1. zinc-blende aluminum nitride: DFT-r2SCAN optical dielectric constant calculated with r2SCAN 4.26; vs expt.: electronic permittivity = 4.2 (zinc blende)